CH2CH2I adsorbed on Ir(111) precovered with 1.9 (MeCp) per nm² (1.61 nm² cell) was studied in optB88-vdW//rev-vdW-DF2 (remark: the same calculation in rev-vdW-DF2 missed its lab check on clean surfaces), where its formation energy (against CH4(g), HI(g) and H2(g)) equals 0.61 eV.
Al(C2H5)3Cl/D0_23-ZrAl3(110) (Al-terminated) was studied in RPBE//rev-vdW-DF2 (remark: the same calculation in rev-vdW-DF2 missed its lab check), where its formation energy (against Al(s), CH4(g), HCl(g) and H2(g)) equals 3.47 eV.
CH3O adsorbed on Mo(110) precovered with 1.1 PhMe per nm² (1.75 nm² cell) was studied in rev-vdW-DF2 (remark: this method missed its lab check on clean surfaces), where its formation energy (against CH4(g), H2O(g) and H2(g)) equals -0.47 eV.
COH adsorbed on Al/Cu-terminated θ-CuAl2(101) was studied in optB88-vdW//rev-vdW-DF2 (remark: the same calculation in rev-vdW-DF2 missed its lab check), where its formation energy (against CH4(g), H2O(g) and H2(g)) equals 2.41 eV.